harmonic transition-state theory on optB88-vdW//rev-vdW-DF2 run on CHCCH + O → CHCC + OH reaction with all species adsorbed on Mo(111) (remark: the same calculation in rev-vdW-DF2 missed its lab check on barriers) finished: base-10 logarithm of the per-site forward rate constant in s⁻¹ at 200 °C and unit coverages = 0.1, base-10 logarithm of the per-site forward rate constant in s⁻¹ at 300 °C and unit coverages = 2.4, base-10 logarithm of the per-site forward rate constant in s⁻¹ at 400 °C and unit coverages = 4.1, log10 of the reverse rate constant in s⁻¹ at 300 °C, per site at unit coverages = 4.8
harmonic transition-state theory on RPBE//rev-vdW-DF2 run on reaction TiCpCl* → Ti(Cp)* + Cl* on Si-terminated C49-TiSi2(021) (axes a < c < b) (remark: the surface itself rearranges; the saddle has no imaginary mode on a rigid slab; the barrier may be far too high, as the path may not begin at the reactant's lowest pose) finished: log10 of the forward rate coefficient in s⁻¹ at 200 °C = 7.8, log10 of the forward rate coefficient in s⁻¹ at 300 °C = 8.7, log10 of the forward rate coefficient in s⁻¹ at 400 °C = 9.3